DFT results

AuSnSrZn$_2$ (I4mm)
functional: WC
density of states within about 0.2 eV of the Fermi level: 0.374 states/eV per atom

2H-SiC (P63mc), +3% shear strain between [1-100] and [11-20]
functional: r2SCAN
lowest optical phonon at the zone centre (negative if imaginary): 268.5 cm⁻¹
mean electronic relative permittivity: 6.596
long-wavelength refractive index (mean over directions): 2.568
experimental value: unstrained SiC (2H, P63mc): electronic permittivity 6.51 (in the basal plane), refractive index 2.6686 (at 500 nm)

S$_2$Zr (P6$_3$mc), ε$_{biax}$ = -4.5% in the (0001) plane
functional: LDA
volume: 19.7 Å³ per atom

MgTe (P4$_2$/mnm), at p = 4 GPa
functional: LDA
remark: without LO-TO splitting
top optical phonon: 198 cm⁻¹

ordered PdTeI$_{0.5}$Br$_{1.5}$ (Pm)
functional: rVV10
highest zone-centre vibration of the computed cell: 200.6 cm⁻¹

Be4Si3CN8 (C2)
functional: AM05
mean electronic relative permittivity: 4.562
long-wavelength refractive index (mean over directions): 2.136

Ag$_3$Te$_4$Ti (P$\bar{4}$3m)
functional: MACE-MPA-0 (machine-learned potential)
lowest optical phonon at the zone centre (negative if imaginary): 23.28 cm⁻¹

Li2MgZnH6 (R3)
functional: HSE06
transverse speed of sound in a polycrystal: 3.876 km/s
elastic Debye temperature: 616.9 K

MgCO3 (P321), +2% uniaxial strain along [0001]
functional: MS0
energy relative to the unstrained cell: 1.513 meV/atom
uniaxial stress, positive in tension: 2.994 GPa

LaY2LuO6 (P3m1)
functional: HSE06
calculated smallest direct gap: 5.834 eV
hole mass (harmonic mean over directions): 1.185 m_e
shear modulus (Hill average): 38.63 GPa
Young's modulus (Hill average): 106.4 GPa
elastic constant C11: 238.5 GPa
elastic constant C12: 151.2 GPa

Co$_2$Sb$_2$Zr (I4/mmm)
functional: PBEsol+SOC
net moment: 0.23 μB per atom

Ag$_3$In (Pmmm)
functional: PBEsol
energy of formation: -0.03 eV per atom